Simulation summary

Formula  Space group  Case  Functional  εs (AMSET input)  Polar phonon effective energy ħω_eff [meV]
LiMoO2  P-1  temperature: 900, bands: hse06, carriers: holes, doping: 19  phonons at Γ and the response to a field (r2SCAN)  19.9  62
Sn2TeSe  No. 4  temperature: 600, bands: hse06, carriers: electrons, doping: 19  phonons at Γ and the response to a field (r2SCAN+rVV10)  35.4  18
Bi3LaNa6  No. 166  temperature: 900, bands: hse06, carriers: electrons, doping: 19  phonons at Γ and the response to a field (r2SCAN)  26.8  15
InAuZn2Te4  No. 82  temperature: 600, bands: hse06, carriers: holes, doping: 19  phonons at Γ and the response to a field (r2SCAN+rVV10)  13.4  19
CdCu2P8  No. 14  temperature: 300, carriers: holes, doping: 19  phonons at Γ and the response to a field (r2SCAN+rVV10)  18.1  9
CuTlO  No. 119  temperature: 300, bands: hse06, carriers: holes, doping: 19  phonons at Γ and the response to a field (r2SCAN+U)  13.5  21
BiTlTe2  No. 160  temperature: 300, bands: hse06, carriers: holes, doping: 19  phonons at Γ and the response to a field (r2SCAN)  69.5  13
chalcopyrite CdSiSb2  -  temperature: 600, bands: hse06, carriers: electrons, doping: 19  phonons at Γ and the response to a field (r2SCAN)  16.3  17
MgSb  Pbca  temperature: 300, bands: hse06, carriers: electrons, doping: 19  phonons at Γ and the response to a field (r2SCAN+rVV10)  18.4  20
CdHgMg2Se4  No. 121  -  phonons at Γ and the response to a field (r2SCAN+rVV10)  10.1  19
NaSrHgBi  F-43m  temperature: 300, bands: hse06, carriers: holes, doping: 19  phonons at Γ and the response to a field (r2SCAN+rVV10)  34.0  12
Cu3ThLaBaSb4  No. 9  temperature: 300, bands: hse06, carriers: holes, doping: 19  phonons at Γ and the response to a field (r2SCAN+rVV10)  28.1  15
Mg2YBaLi3Sb4  No. 156  temperature: 600, bands: hse06, carriers: electrons, doping: 19  phonons at Γ and the response to a field (r2SCAN)  19.4  22
GaCuCl4  No. 112  temperature: 300, bands: hse06, carriers: electrons, doping: 19  phonons at Γ and the response to a field (r2SCAN+U+rVV10)  4.8  22
Ca7Ge2Bi2  No. 166  temperature: 900, bands: hse06, carriers: holes, doping: 19  phonons at Γ and the response to a field (r2SCAN)  15.2  23
InAuTi  No. 216  temperature: 600, bands: hse06, carriers: electrons, doping: 19  phonons at Γ and the response to a field (r2SCAN)  29.1  26
MgCdSb4  F222  temperature: 600, bands: hse06, carriers: holes, doping: 19  phonons at Γ and the response to a field (r2SCAN+rVV10)  20.3  13
SnKSb  No. 166  temperature: 300, bands: hse06, carriers: electrons, doping: 19  phonons at Γ and the response to a field (r2SCAN+rVV10)  11.9  17
LiTaI6  R-3  temperature: 900, bands: hse06, carriers: holes, doping: 19  phonons at Γ and the response to a field (r2SCAN+rVV10)  25.3  21
ZnHgSe2  No. 33  temperature: 600, bands: hse06, carriers: electrons, doping: 19  phonons at Γ and the response to a field (r2SCAN)  15.1  17
lithium niobate-type ZnGeO3  -  temperature: 300, bands: hse06, carriers: electrons, doping: 19  phonons at Γ and the response to a field (r2SCAN)  17.9  71
Li4BaSe3  R-3m  temperature: 300, bands: hse06, carriers: holes, doping: 19  phonons at Γ and the response to a field (r2SCAN+rVV10)  9.0  33
Se8S  No. 5  temperature: 600, bands: hse06, carriers: holes, doping: 19  phonons at Γ and the response to a field (r2SCAN)  8.1  16
AuCuAgY3Te6  No. 156  -  phonons at Γ and the response to a field (r2SCAN)  16.5  20
Au2BaS2  No. 141  temperature: 600, bands: hse06, carriers: holes, doping: 19  phonons at Γ and the response to a field (r2SCAN+rVV10)  13.1  11
Ag2InAlTe4  I-4  temperature: 900, bands: hse06, carriers: electrons, doping: 19  phonons at Γ and the response to a field (r2SCAN)  10.8  21
TaAu3Te4  No. 215  temperature: 900, bands: hse06, carriers: electrons, doping: 19  phonons at Γ and the response to a field (r2SCAN+rVV10)  10.6  9
SnIn2MgO6  No. 146  temperature: 300, bands: hse06, carriers: electrons, doping: 19  phonons at Γ and the response to a field (r2SCAN)  11.3  69
BeCd4Se5  No. 82  -  phonons at Γ and the response to a field (r2SCAN+rVV10)  9.8  26
Au2SbAsTe2  No. 9  temperature: 600, bands: hse06, carriers: electrons, doping: 19  phonons at Γ and the response to a field (r2SCAN+rVV10)  38.6  13
ZnAc2BaTe5  No. 140  temperature: 900, bands: hse06, carriers: electrons, doping: 19  phonons at Γ and the response to a field (r2SCAN)  24.5  14
HgS  No. 15  temperature: 600, bands: hse06, carriers: electrons, doping: 19  phonons at Γ and the response to a field (r2SCAN)  14.0  16